Formula & Space group & Method & Result \\
\hline
CsSrGaCl6 & P312 & GGA-PBEsol & elastic constant C33 14.06 GPa; elastic constant C44 5.94 GPa; Poisson's ratio (Hill average) 0.351; longitudinal speed of sound in a polycrystal 2.757 km/s; transverse speed of sound in a polycrystal 1.322 km/s; elastic Debye temperature 136.2 K \\
HgLiSBr & P3m1 & LDA & elastic constant C33 44.04 GPa; elastic constant C44 4.47 GPa; Poisson's ratio (Hill average) 0.409; longitudinal speed of sound in a polycrystal 3.070 km/s; transverse speed of sound in a polycrystal 1.202 km/s; elastic Debye temperature 140.0 K \\
Ge$_3$C & P$\bar{3}$m1 & GGA-PBEsol & elastic constant C33 227.2 GPa; elastic constant C44 51.45 GPa; Poisson's ratio (Hill average) 0.276; Vickers hardness (empirical estimate) 7.389 GPa; longitudinal speed of sound in a polycrystal 5.307 km/s; transverse speed of sound in a polycrystal 2.952 km/s \\
CdAg$_2$SiS$_4$ & I$\bar{4}$2m & GGA-PBEsol & elastic constant C33 85.64 GPa; elastic constant C44 23.31 GPa; Poisson's ratio (Hill average) 0.378; longitudinal speed of sound in a polycrystal 4.474 km/s; transverse speed of sound in a polycrystal 1.981 km/s; elastic Debye temperature 239.2 K \\